{"formula": "wurtzite Al0.75Sc0.25N:O with 6.25% anion-site substitution and 2.08% of cation sites vacant for charge compensation", "case": "(0001) film, -2% biaxial strain, Al35Sc12N45O3 SQS cell, homogeneous polarization switching via the h-BN-like structure", "xc": "r²SCAN", "spontaneous polarization (half the charge switched along c) [μC/cm²]": 123.6}
{"formula": "wurtzite BeO containing 16.7 at.% magnesium relative to total cations", "case": "stress-free, single Be40Mg8O48 special quasirandom structure, collective polarization reversal through the hexagonal-BN-like intermediate", "xc": "LDA", "spontaneous polarization (half the charge switched along c) [μC/cm²]": 113.5}
{"formula": "wurtzite ZnS containing 16.7 at.% magnesium relative to total cations", "case": "stress-free, single Zn40Mg8S48 special quasirandom structure, collective polarization reversal through the hexagonal-BN-like intermediate", "xc": "r²SCAN", "spontaneous polarization (half the charge switched along c) [μC/cm²]": 62.0}